DFT results

Within r²SCAN on r²SCAN+rVV10 geometries, a P atom (in Cl2P; bonded to 2 Cl, and to Si of the surface) of reacted PCl3 (split into Cl2P (on Si) and Cl (on Si)) on Si(100)-(2×1), with one H on each dimer atom (coverage 0.85 per nm²) (remark: other products may be lower; less sure, as electrons probably drifted into a level that the hole pulls down) is found to have a net Bader charge of the core-ionized phosphorus atom, core-hole charge included of 0.25 e and a Bader electrons gained by the adsorbate upon core-hole creation (overestimates the charge transfer) of 0.44.
Within DFT-r2SCAN, interstitial phosphorus in TiSi2 (Fddd) (most stable site, P takes a site of Si and pushes that atom out, P next to 4 Si and 4 Ti, host Si displaced off the lattice sites) is found to have a P Bader charge of -1.40 e and a P Bader volume of 17.8 Å^3.
Within DFT-r2SCAN, interstitial hydrogen in InP (charge state +1) is found to have a Bader charge of one P atom 1.4 Å from the defect center of -0.10 e, a Bader charge of one In atom 2.1 Å from the defect center of 0.80 e, an In Bader charge (mean of 3 atoms, 3.2 Å from defect centre) of 0.82 e, a P Bader charge (mean of 3 atoms, 3.5 Å from defect centre) of -0.81 e, a P Bader charge (mean of 6 atoms, 4.3 Å from defect centre) of -0.82 e and an In Bader charge (mean of 2 atoms, 4.5 Å from defect centre) of 0.83 e.
Within DFT-r2SCAN, P substituting for S at the I2 intrinsic stacking fault on (0001) in CdS (P63mc) (charge state -1) is found to have a Q_Bader(P), site nearest the fault plane of -0.86 e, a shortest interatomic distance from P at the site adjacent to the fault plane (closest site) of 2.465 Å, a Q_Bader(P), far from the fault of -0.87 e and a nearest-neighbor distance of P far from the fault of 2.465 Å.
Within DFT-r2SCAN, P migration by the interstitial mechanism in NiSi (Pnma) (at rest P takes a site of Ni and pushes that atom out, at the highest saddle for diffusion in three dimensions, P next to 4 Si and 5 Ni, host Si displaced off the lattice sites) is found to have a P Bader charge of -1.32 e and a P Bader volume of 14.6 Å^3.
Within DFT-r2SCAN, an P atom dissolved interstitially in amorphous W2N (starting positions at the largest voids, after relaxation, mean over sites) (remark: a learned potential made the glass) is found to have an electrons lost by P at its resting site (Bader analysis) of -0.99 e, an atoms-in-molecules (AIM) volume of P at its stable site of 16.5 Å^3, a μ(P) at the equilibrium site of 0.0 μ_B and a shortest interatomic distance from P after relaxation of 2.39 Å.
Interstitial phosphorus in Rh (Fm-3m) (most favorable position, P 6-fold coordinated by Rh) was studied in DFT-r2SCAN, where its P Bader charge equals 0.55 e and its P Bader volume equals 8.8 Å^3.
Within DFT-r2SCAN, N-site P at an IDB* on the (10-10) plane in GaN (P63mc) (charge state 0) is found to have a Q_Bader(P), site nearest the fault plane of -1.16 e, a shortest interatomic distance from P at the site adjacent to the fault plane (closest site) of 2.181 Å, a Q_Bader(P), far from the fault of -1.11 e, a nearest-neighbor distance of P far from the fault of 2.196 Å and a relaxation volume far from the fault of 14.5 Å^3.
Within r²SCAN on r²SCAN+rVV10 geometries, a P atom (bonded to 3 H, and to Ir of the surface) of intact adsorbed PH3 on Ir(111)-(2×2)-O (θ = 1/4, fcc sites) (adsorbed at an areal density of 0.98/nm²) (remark: at best metastable, as a reacted form is lower) is found to have a Bader effective charge of phosphorus in the ground state of 1.76 e, a net Bader charge of the core-ionized phosphorus atom, core-hole charge included of 0.33 e and a Bader electrons gained by the adsorbate upon core-hole creation (overestimates the charge transfer) of 0.77.
A vacancy on the phosphorus sublattice in GaP (charge +1, atom: P with 4 Ga at 2.31 to 2.39 Å, 3.9 Å from the defect) was studied in DFT-r2SCAN (remark: the vacancy's electrons may be shared out unevenly), where its ground-state partial charge on phosphorus from Bader analysis equals -0.78 e and its P Bader charge variation ΔQ with respect to the perfect lattice equals 0.02 e.
A P atom (in C4H10O3P; bonded to 3 O and C) of reacted BuPO3H2 (split into C4H10O3P (on Si) and H (on O)) on dried amorphous SiO2, with strained, exposed Si and 1.4 free OH per nm² (coverage 0.69 per nm²) was studied in r²SCAN on r²SCAN+rVV10 geometries (remark: one small patch, and a learned potential made the glass; the surface is metastable, as it has a lower form; other products may be lower), where its Bader effective charge of phosphorus in the ground state equals 3.48 e, its net Bader charge of the core-ionized phosphorus atom, core-hole charge included equals 2.76 e and its Bader electrons gained by the adsorbate upon core-hole creation (overestimates the charge transfer) equals 0.09.
P solute atom at an C lattice site, coherent TB on (111), in SiC (F-43m) (ortho-twin, in the +1 charge state) was studied in DFT-r2SCAN, where its Q_Bader(P), site nearest the fault plane equals -2.17 e, its shortest interatomic distance from P at the site adjacent to the fault plane (closest site) equals 2.144 Å, its Q_Bader(P), far from the fault equals -2.18 e and its nearest-neighbor distance of P far from the fault equals 2.144 Å.